{"formula": "single Al adatom at a square-microfacet (A-type) step on the Mg(0001) surface", "xc": "transition-state theory on r2SCAN+rVV10", "remark": "this method missed its lab check on barriers; the adatom is metastable, as it's lower once it enters or rearranges the surface", "rate constant k(25 °C) per path for hops along the step's lower edge [s⁻¹]": 5600, "rate constant k(100 °C) per path for hops along the step's lower edge [s⁻¹]": 360000, "rate constant k(250 °C) per path for hops along the step's lower edge [s⁻¹]": 4.1e+07, "rate constant k(400 °C) per path for hops along the step's lower edge [s⁻¹]": 5.7e+08}
{"formula": "a single Mo adatom at an A step (with a square microfacet) of Re(0001)", "xc": "transition-state theory on RPBE with r2SCAN+rVV10's prefactor", "remark": "the same calculation in r2SCAN+rVV10 missed its lab check on barriers", "rate constant k(25 °C) per path for hops along the step's lower edge [s⁻¹]": 0.71, "rate constant k(100 °C) per path for hops along the step's lower edge [s⁻¹]": 250, "rate constant k(250 °C) per path for hops along the step's lower edge [s⁻¹]": 190000, "rate constant k(400 °C) per path for hops along the step's lower edge [s⁻¹]": 7.7e+06}
{"formula": "single Nb adatom at a square-microfacet (A-type) step on the Ag(111) surface", "xc": "transition-state theory on PBEsol with r2SCAN+rVV10's prefactor", "remark": "the same calculation in r2SCAN+rVV10 missed its lab check on barriers; the adatom is metastable, as it's lower once it enters or rearranges the surface", "rate constant k(25 °C) per path for hops along the step's lower edge [s⁻¹]": 430000, "rate constant k(100 °C) per path for hops along the step's lower edge [s⁻¹]": 9.9e+06, "rate constant k(250 °C) per path for hops along the step's lower edge [s⁻¹]": 3.5e+08, "rate constant k(400 °C) per path for hops along the step's lower edge [s⁻¹]": 2.6e+09}
{"formula": "individual Zn adatom at the Ir(111) B-step with triangular microfacets", "xc": "transition-state theory on RPBE with r2SCAN+rVV10's prefactor", "remark": "the same calculation in r2SCAN+rVV10 missed its lab check on barriers", "rate constant k(25 °C) per path for hops along the step's lower edge [s⁻¹]": 4e+08, "rate constant k(100 °C) per path for hops along the step's lower edge [s⁻¹]": 2.2e+09, "rate constant k(250 °C) per path for hops along the step's lower edge [s⁻¹]": 1.5e+10, "rate constant k(400 °C) per path for hops along the step's lower edge [s⁻¹]": 4.5e+10}
{"formula": "a single Pt adatom at a close-packed step of Al(100)", "xc": "transition-state theory on RPBE with r2SCAN+rVV10's prefactor", "remark": "the same calculation in r2SCAN+rVV10 missed its lab check on barriers; the prefactor is assumed, and may be tenfold off", "rate constant k(25 °C) per path for hops along the step's lower edge [s⁻¹]": 20, "rate constant k(100 °C) per path for hops along the step's lower edge [s⁻¹]": 3500, "rate constant k(250 °C) per path for hops along the step's lower edge [s⁻¹]": 1.3e+06, "rate constant k(400 °C) per path for hops along the step's lower edge [s⁻¹]": 3.5e+07}
{"formula": "single In adatom at a square-microfacet (A-type) step on the Zn(0001) surface", "xc": "transition-state theory on RPBE with r2SCAN+rVV10's prefactor", "remark": "the same calculation in r2SCAN+rVV10 missed its lab check on barriers; only a scale, as the barrier is under 3 kT", "rate constant k(25 °C) per path for hops along the step's lower edge [s⁻¹]": 1.5e+11, "rate constant k(100 °C) per path for hops along the step's lower edge [s⁻¹]": 2.3e+11, "rate constant k(250 °C) per path for hops along the step's lower edge [s⁻¹]": 3.7e+11, "rate constant k(400 °C) per path for hops along the step's lower edge [s⁻¹]": 4.9e+11}
{"formula": "a single Fe adatom at a B step (with a triangular microfacet) of Rh(111)", "xc": "transition-state theory on PBEsol", "remark": "the same calculation in r2SCAN+rVV10 missed its lab check on barriers", "rate constant k(25 °C) per path for hops along the step's lower edge [s⁻¹]": 35000, "rate constant k(100 °C) per path for hops along the step's lower edge [s⁻¹]": 1.3e+06, "rate constant k(250 °C) per path for hops along the step's lower edge [s⁻¹]": 8.1e+07, "rate constant k(400 °C) per path for hops along the step's lower edge [s⁻¹]": 8e+08}
{"formula": "single Hf adatom at a square-microfacet (A-type) step on the Cu(111) surface", "xc": "transition-state theory on RPBE with r2SCAN+rVV10's prefactor", "remark": "the same calculation in r2SCAN+rVV10 missed its lab check on barriers; the adatom is metastable, as it's lower once it enters or rearranges the surface", "rate constant k(25 °C) per path for hops along the step's lower edge [s⁻¹]": 7.9e+07, "rate constant k(100 °C) per path for hops along the step's lower edge [s⁻¹]": 6e+08, "rate constant k(250 °C) per path for hops along the step's lower edge [s⁻¹]": 6e+09, "rate constant k(400 °C) per path for hops along the step's lower edge [s⁻¹]": 2.2e+10}
{"formula": "Ta/Pt(100), single adatom at a close-packed step", "xc": "transition-state theory on r2SCAN+rVV10", "remark": "this method missed its lab check on barriers; the adatom is metastable, as it's lower once it enters or rearranges the surface", "rate constant k(25 °C) per path for hops along the step's lower edge [s⁻¹]": 9.3e-07, "rate constant k(100 °C) per path for hops along the step's lower edge [s⁻¹]": 0.0051, "rate constant k(250 °C) per path for hops along the step's lower edge [s⁻¹]": 92, "rate constant k(400 °C) per path for hops along the step's lower edge [s⁻¹]": 21000}
{"formula": "a single Co adatom at an A step (with a square microfacet) of Ru(0001)", "xc": "transition-state theory on RPBE with PBEsol's prefactor", "remark": "the same calculation in r2SCAN+rVV10 missed its lab check on barriers", "rate constant k(25 °C) per path for hops along the step's lower edge [s⁻¹]": 0.95, "rate constant k(100 °C) per path for hops along the step's lower edge [s⁻¹]": 370, "rate constant k(250 °C) per path for hops along the step's lower edge [s⁻¹]": 340000, "rate constant k(400 °C) per path for hops along the step's lower edge [s⁻¹]": 1.5e+07}